PBEsol run on Sc₂HfGe₂(100) surface (P4/mbm), film 7.1 angstroms in thickness finished: surface energy γ = 2.0 J m-2